At the r2SCAN level, Ag2CaSr (Fm-3m) shows a formation energy per atom of -0.24 eV per atom.
According to HSE06, Sr2AuAs (Fm-3m) (remark: doubtful: it includes the strain energy of another functional's geometry) has a formation energy per atom of -1.01 eV per atom.
According to LDA, Ga3Y6Cd2Si (I4mm) has a formation energy per atom of -0.57 eV per atom.
At the LDA level, TaTiLaO6 (P-31c) (remark: doubtful: it includes the strain energy of another functional's geometry) shows a formation energy per atom of -3.54 eV per atom.
At the r2SCAN+SOC level, Ti3W6AlTa2 (Imm2) shows a formation energy per atom of -0.03 eV per atom.
According to PET-MAD-S 1.6+D3(BJ) (machine-learned potential), Be2MgF6 (P-31m) has a formation energy per atom of -3.50 eV per atom.
At the HSE06 level, PdMn3As (P-4m2) shows a formation energy per atom of -0.11 eV per atom.
According to r2SCAN+rVV10, Ni7Ag (P4/mmm) has a formation energy per atom of 0.11 eV per atom.
At the vdW-DF2 level, CuSn2 (Fm-3m) shows a formation energy per atom of 0.12 eV per atom.
At the PBEsol level, Cu2CaO4 (Pmna) shows a formation energy per atom of -1.32 eV per atom.
According to WC, AlAgLaSr (F-43m) has a formation energy per atom of -0.21 eV per atom.
According to PET-OMAD-S (machine-learned potential), SnCd3SeTe3 (P4/mmm) has a formation energy per atom of -0.30 eV per atom.